First-principles data

According to PBE0-D3(BJ)//ωB97X-D3(BJ), gaseous WH5⁺ (triplet, rearranged, cation of: tungsten pentahydride) has a ΔE_elec(singlet − triplet) of 0.25 eV.
At the B2GP-PLYP-D3(BJ)//ωB97X-D3(BJ) level, gaseous PbF⁻ (triplet, anion of: lead monofluoride) (remark: the singlet is spin-contaminated, so the true gap is probably about twice this) shows a ΔE_elec(singlet − triplet) of 0.22 eV.
At the ωB97M-V//ωB97X-D3(BJ) level, gaseous Cu(CO)2⁻ (triplet, anion of: dicarbonylcopper) (remark: the singlet is spin-contaminated, so the true gap is probably about twice this) shows a ΔE_elec(singlet − triplet) of 0.12 eV.
According to B2GP-PLYP-D3(BJ)//ωB97X-D3(BJ), gaseous Rh(NH3)⁻ (triplet, anion of: amminerhodium) (remark: the singlet is spin-contaminated, so the true gap is probably about twice this; spin-contaminated; more diffuse functions might bind the anion more; the ion is at best metastable) has a ΔE_elec(singlet − triplet) of 0.36 eV.
According to PBE0-D3(BJ)//ωB97X-D3(BJ), gaseous C2F3⁺ (triplet, cation of: trifluorovinyl radical) (remark: a ground state's spin is unsure) has a ΔE_elec(singlet − triplet) of 0.34 eV.
At the r2SCAN-D4//ωB97X-D3(BJ) level, gaseous MoCl4(PMe3)2 (name: tetrachlorobis(trimethylphosphine)molybdenum) (remark: the singlet is spin-contaminated, so the true gap is probably about twice this) shows a ΔE_elec(singlet − triplet) of 0.48 eV.
According to r2SCAN-D4//ωB97X-D3(BJ), gaseous IrF3(NH2)⁻ (triplet, anion of: amidotrifluoroiridium) (remark: the singlet is spin-contaminated, so the true gap may differ much) has a ΔE_elec(singlet − triplet) of 0.23 eV.
At the PBE0-D3(BJ)//ωB97X-D3(BJ) level, gaseous Sn(NH2)⁻ (triplet, anion of: amidotin) (remark: the singlet is spin-contaminated, so the true gap is probably about twice this) shows a ΔE_elec(singlet − triplet) of 0.19 eV.
According to B2GP-PLYP-D3(BJ)//ωB97X-D3(BJ), gaseous NiHBr (name: bromohydridonickel) (remark: the singlet is spin-contaminated, so the true gap may differ much) has a ΔE_elec(singlet − triplet) of 0.69 eV.
At the ωB97M-V//ωB97X-D3(BJ) level, gaseous Mo(O2CH)3⁺ (triplet, cation of: tris(formato)molybdenum) (remark: the singlet is spin-contaminated, so the true gap is probably about twice this) shows a ΔE_elec(singlet − triplet) of 0.38 eV.
At the PBE0-D3(BJ)//ωB97X-D3(BJ) level, gaseous Ru(EtCp)⁻ (triplet, anion of: (ethylcyclopentadienyl)ruthenium) (remark: the singlet is spin-contaminated, so the true gap is probably about twice this; a ground state's spin is unsure) shows a ΔE_elec(singlet − triplet) of 0.23 eV.
At the r2SCAN-D4//ωB97X-D3(BJ) level, gaseous TiI2 (name: titanium diiodide) (remark: the singlet is spin-contaminated, so the true gap is probably about twice this) shows a ΔE_elec(singlet − triplet) of 0.48 eV.